compound	symmetry	system	theory	remark	E_form [eV]
ZrRuNiSi2	I-4m2	neutral Ru vacancy, 25-atom cell, from the pure elements	DFT-PBE	-	1.31
Al12NbTaTi2	#47	neutral Ta-on-Al antisite (site 1 of 6), 32-atom cell, chemical potentials of the pure elements	r2SCAN+rVV10	doubtful: it includes the strain energy of another functional's geometry	0.88
PdTiGe	#157	neutral Ti vacancy, 27-atom cell, chemical potentials of the pure elements	DFT-r2SCAN	-	2.38
CsCl-type IrAl	-	neutral Ir-on-Al antisite, Al-rich limit, 32-atom supercell	PET-OMat-S (machine-learned potential)	-	5.60
InGaAsSb	#156	neutral In-on-Sb antisite (next to 3 Ga and 1 In), 36-atom cell, chemical potentials of the pure elements	MACE-MPA-0 (machine-learned potential)	-	0.91
Al2InSc3N6	#99	neutral N self-interstitial, 48-atom cell, chemical potentials of the pure elements	PET-OMat-S (machine-learned potential)	-	5.72
Al4TaTi	#74	neutral Ti-on-Ta antisite, 24-atom cell, chemical potentials of the pure elements	DFT-PBEsol	-	-0.71
ZrHf2Se6	#12	neutral Se vacancy (next to 1 Hf and 2 Zr), 27-atom cell, chemical potentials of the pure elements	PBE+D3(BJ)	doubtful	3.28
Ge2SbGaTe5	#156	neutral Ge-on-Ga antisite, 36-atom cell, chemical potentials of the pure elements	rev-vdW-DF2	-	0.22
ordered Zr0.25Ti0.75Si2	#21	neutral Ti vacancy (14-fold site), 36-atom cell, chemical potentials of the pure elements	SevenNet-0 (machine-learned potential)	-	2.96
NbWS3Se	P3m1	neutral H interstitial, 24-atom cell, from the pure elements	vdW-DF	doubtful: it includes the strain energy of another functional's geometry	-0.23
HfZr4	P-6m2	neutral Hf vacancy, 40-atom cell, Hf-rich	DFT-PBEsol	doubtful	2.48